First-principles data

Within PBE0@PBE, Ga2SeS (P-6m2) is found to have a calculated energy band gap of 2.7 eV. Within SevenNet-0 (machine-learned potential), LaYO2Te (I4mm, tetragonal) (biaxial ε∥ = -2.4%, (001) plane) is found to have an E_strain of 11.55 meV per atom and an average in-plane normal stress (+ tensile, − compressive) of -3.691 GPa. Hf2Co6B (Fm-3m) was studied in GGA-PBEsol, where its length of lattice vector a equals 7.427 Å, its volumetric mass density equals 11.70 g/cm³, its average nearest-neighbor distance equals 2.093 Å, its shortest bond length from B to its first coordination sphere equals 1.940 Å and its largest B–ligand distance in the first coordination shell equals 1.940 Å. IrAgCu2Al4 (P3m1, trigonal) (-1.6% uniaxial strain parallel to [0001]) was studied in MN12-L, where its density of states N(E) averaged over approximately EF ± 0.2 eV equals 0.227 states/eV per atom. Cd4Pd2GaAl (P-6m2) (+2.4% biaxial strain in the (0001) plane) was studied in LDA, where its calculated energy band gap equals 0.0 eV. ZnPb4S4Se (R3m, rhombohedral) was studied in PET-OMAD-S (machine-learned potential), where its ΔEf equals -0.5 eV/atom. Within rev-vdW-DF2, molybdenum trioxide-II (biaxial ε∥ = -1.5%, (001) plane) is found to have an absorption edge at α = 10 μm⁻¹ of 2.950 eV, a reflectance (589 nm) of 23.96 %, an index of refraction at 589 nm of 2.917, an optical constant k at λ = 589 nm of 0.000, an index of refraction at 193 nm of 1.717 and an optical constant k at λ = 193 nm of 1.050. Experiment gives unstrained MoO3 (Pnma) a refractive index of 2.3. Within MACE-MPA-0 (machine-learned potential), MnCoNbSi2 (I-4m2) (remark: not the ground state; without LO-TO splitting) is found to have an ω_max(Γ) of 473 cm-1.